Simulation summary

baddeleyite (zirconia), Ni at the Zr position, site fraction 1/8 / SOGGA / substitutional energy 10.12 eV
Sc6AlN7 (R-3), P substituting for N (next to 6 Sc), 1 in 14 / WC (remark: doubtful: it includes the strain energy of another functional's geometry) / substitutional energy 3.81 eV
MgCu2O3 (Pmmn), Ir at the Mg position, site fraction 1/8 / r2SCAN+D3(BJ)-ATM (remark: doubtful: it includes the strain energy of another functional's geometry) / substitutional energy 4.52 eV
Zr3C2Sn (P63/mmc), Mo at the Zr position (3-fold site), site fraction 1/18 / HSE06 (remark: doubtful) / substitutional energy 2.39 eV
Ba2SrSb2 (P-3m1), Bi at the Sb position, site fraction 1/12 / BEEF-vdW (remark: doubtful: it includes the strain energy of another functional's geometry) / substitutional energy 0.33 eV
BaRh2GaAs (I4mm), Hg at the Ga position, site fraction 1/5 / optB88-vdW (remark: doubtful: it includes the strain energy of another functional's geometry) / substitutional energy 1.22 eV
Pb5S3Se2 (C2/m), N at the S position (site 1 of 2), site fraction 1/9 / HSE06 / substitutional energy 4.29 eV
Sr3Sc4O9 (R3), Y at the Sr position (site 3 of 3), site fraction 1/6 / LDA (remark: doubtful: it includes the strain energy of another functional's geometry) / substitutional energy 0.43 eV
Rb2MgMnF6 (Fm-3m), In at the Mg position, site fraction 1/4 / r2SCAN+rVV10 (remark: doubtful: the run may have ended in a false, metastable or unconverged electronic or spin state) / substitutional energy 5.92 eV
Sc5Si6 (P2/m), Ti at the Sc position (site 2 of 3), site fraction 1/20 / SevenNet-l3i5 (machine-learned potential) / substitutional energy 0.08 eV
TiTa2Si2 (P4/mbm), Sb substituting for Si, 1 in 12 / AM05 / substitutional energy 2.74 eV
NaBe4As3 (P4/mmm), Li at the Na position, site fraction 1/8 / PBEsol / substitutional energy 0.32 eV
Ta5B2P (Fmmm), Sn substituting for Ta (4-fold site), 1 in 20 / HSE06 / substitutional energy 4.74 eV
Sn7GeO8 (P4mm), Al at the Sn position (site 3 of 5), site fraction 1/14 / PET-OMAD-S (machine-learned potential) (remark: doubtful: it includes the strain energy of another functional's geometry) / substitutional energy -1.32 eV
LiLa2FeO6 (R-3), Ge at the Fe position, site fraction 1/4 / r2SCAN (remark: not the ground state) / substitutional energy 0.36 eV
TaIrSi (Pnma), Mn at the Ta position, site fraction 1/8 / HSE06 / substitutional energy 1.40 eV